Crystal	Space group	System	Functional	Remark	Theoretical VBM–CBM gap [eV]
yttrium molybdenum oxide (YMoO$_{3}$)	Pnma, #62	uniaxial strain ε = +2.4% along [001]	LDA	not the ground state	0.0